## 3R-copper gallium oxide
PBEsol results
formation energy: -1.38 eV atom⁻¹

## GaInLaPd₂Sc in P2/m, (1+1) SL
PET-OMAD-S (machine-learned potential) results
formation energy: -0.79 eV atom⁻¹

## Ni2Pd2Au in Pmmn, 2 + 2 superlattice
HSE06 results
remark: doubtful: it includes the strain energy of another functional's geometry
formation energy: -0.14 eV atom⁻¹

## La4MgAgPb2 in P4/mmm, 3 + 3 superlattice
PBEsol results
formation energy: -0.41 eV atom⁻¹

## PtNiGe in P4/nmm
r2SCAN-L results
remark: doubtful: it includes the strain energy of another functional's geometry
formation energy: -0.33 eV atom⁻¹

## LaYC4 in P4/mmm, 1 + 1 superlattice
PBEsol results
formation energy: -0.14 eV atom⁻¹

## TaNbN2 in Pmma, 3 + 3 superlattice
r2SCAN-L results
remark: doubtful: it includes the strain energy of another functional's geometry
formation energy: -1.24 eV atom⁻¹

## Ba₂PSbSn in P2₁/m
PBEsol results
formation energy: -0.83 eV atom⁻¹